DFT results

zirconium nitride chloride (space group R3̄m, No. 166), ε_biax = -1.5% in the (0001) plane by rev-vdW-DF2 => hole effective mass (harmonic mean over directions) 0.851 mₑ, strain energy per atom 6.221 meV per atom, average in-plane stress (σ_xx + σ_yy)/2 (tensile > 0) -3.780 GPa
BiPO4 (space group Cmcm) by r2SCAN meta-GGA => hole effective mass (harmonic mean over directions) 0.715 mₑ